DFT results

DFT-r2SCAN run on Y₃C₂ (space group P-3m1, No. 164), spin-orbit: if heavy finished: r2SCAN resistivity of a square wire of width 8 nm at 300 K, including any spin-orbit correction = 53.4 micro-ohm cm
r²SCAN+rVV10 run on HfAs2Se2 (space group R-3m) finished: mass per unit volume = 6.30 g/cm^3, energy above the convex hull of competing phases = 20 meV/atom, energy of cohesion = 4.55 eV atom⁻¹
r²SCAN+rVV10 run on WAs₂Te₂ (space group R3m, No. 160) finished: mass per unit volume = 7.53 g/cm^3, energy above the convex hull of competing phases = 29 meV/atom, energy of cohesion = 3.95 eV atom⁻¹
HSE06+D3 run on LiMgBN2 (space group I-4m2) finished: E_f = -1.0 eV atom⁻¹
r²SCAN+U run on Ti₅K₂O₁₁ (space group C2/m, No. 12) finished: magnetic moment = 0.0 Bohr magnetons per atom
Meep, on r²SCAN+rVV10 with the gap of G0W0@r²SCAN run on SbOCl (space group R-3, No. 148), gap: G0W0, wavelength: 193, period: 100, width: 30, height: 150 finished: polarization extinction ratio (PER) of the wire grid at 193 nm = 32.7 dB, WGP transmittance at 193 nm = 20 %
perturbation theory (r²SCAN) run on LaY3Rh3PtSbTe3 (space group Amm2), temperature: 600, bands: hse06, carriers: holes, doping: 19 finished: clamped-ion permittivity ε∞ used for AMSET transport calculations = 16.6
DD-r²SCANH with spin-orbit coupling run on InMg₂CuTe₄ (space group I-42m, No. 121) finished: DD-r2SCANH minimum direct gap minus fundamental gap = 0.00 eV